compound & symmetry & method & shortfall of the RPA's cohesive energy [eV per atom] \\
\hline
α-BeCl2 & Ibam & derived from diffusion Monte Carlo on cohesion (with LDA's fixed nodes) and from the RPA on formation and cohesion (on r2SCAN's orbitals) & 0.20 \\
CaMg(BO3)F & Pnma & derived from diffusion Monte Carlo on cohesion (with LDA's fixed nodes) and from the RPA on formation and cohesion (on r2SCAN's orbitals) & 0.25 \\
Sb(TeO3)Cl & R32, #155 & derived from diffusion Monte Carlo on cohesion (with LDA's fixed nodes) and from the RPA on formation and cohesion (on r2SCAN's orbitals) & 0.07 \\
Si2O3Se & Ima2 & derived from diffusion Monte Carlo on cohesion (with LDA's fixed nodes) and from the RPA on formation and cohesion (on r2SCAN's orbitals) & 0.31 \\
aluminium phosphate & I-4, #82 & derived from diffusion Monte Carlo on cohesion (with LDA's fixed nodes) and from the RPA on formation and cohesion (on r2SCAN's orbitals) & 0.31 \\
B6S & Pmna & derived from diffusion Monte Carlo on cohesion (with LDA's fixed nodes) and from the RPA on formation and cohesion (on r2SCAN's orbitals) & 0.39 \\
MgB2C2 & Cmce, #64 & derived from diffusion Monte Carlo on cohesion (with LDA's fixed nodes) and from the RPA on formation and cohesion (on r2SCAN's orbitals) & 0.38 \\
lithium chloride & P6_3/mmc, #194 & derived from diffusion Monte Carlo on cohesion (with LDA's fixed nodes) and from the RPA on formation and cohesion (on r2SCAN's orbitals) & 0.22 \\
strontium carbide & Pa-3, #205 & derived from diffusion Monte Carlo on cohesion (with LDA's fixed nodes) and from the RPA on formation and cohesion (on r2SCAN's orbitals) & 0.30 \\
BeAs2O6 & C2, #5 & derived from diffusion Monte Carlo on cohesion (with LDA's fixed nodes) and from the RPA on formation and cohesion (on r2SCAN's orbitals) & 0.22 \\
Si3B22C4 & P1, #1 & derived from diffusion Monte Carlo on cohesion (with LDA's fixed nodes) and from the RPA on formation and cohesion (on r2SCAN's orbitals) & 0.40 \\
Ba2OTe & P4/nmm, #129 & derived from diffusion Monte Carlo on cohesion (with LDA's fixed nodes) and from the RPA on formation and cohesion (on r2SCAN's orbitals) & 0.14 \\